Mg3Y3CuGe2 [P-62m], neutral Y vacancy, 27-atom cell, from the pure elements by PET-OMat-S (machine-learned potential) => formation energy E_f 2.92 eV
Zn5HgTe6 [R3, no. 146], Zn_Te⁰ defect (site 2 of 4), 24-atom cell, from the pure elements by HSE06 (remark: doubtful: it includes the strain energy of another functional's geometry) => formation energy E_f 4.25 eV
PtSe2Br2, V_Se⁰ defect in a sheet, 20-atom cell, from the pure elements by HSE06 => formation energy E_f 2.29 eV
Pd2Pt6La2P [Cm, no. 8], V_Pt⁰ defect (6-fold site), 33-atom cell, from the pure elements by HSE06 (remark: doubtful: it includes the strain energy of another functional's geometry) => formation energy E_f 1.30 eV
MnCs2Se2 [Ibam, no. 72], Se_i⁰ defect, 30-atom cell, from the pure elements by PBEsol (remark: not the ground state) => formation energy E_f 0.45 eV
LaY2Pd9 [P4/mmm], neutral N interstitial, 24-atom cell, from the pure elements by vdW-DF3-opt1 (remark: doubtful: it includes the strain energy of another functional's geometry) => formation energy E_f 1.22 eV
Ti2WTa3C6 [P-1, no. 2], W_Ti⁰ defect, 24-atom cell, from the pure elements by r²SCAN+D3(BJ)-ATM (remark: doubtful: it includes the strain energy of another functional's geometry) => formation energy E_f 2.55 eV
Ba2SiSe5 [Cm, no. 8], V_Se⁰ defect (site 3 of 4), 32-atom cell, from the pure elements by LDA (remark: doubtful: it includes the strain energy of another functional's geometry) => formation energy E_f 0.37 eV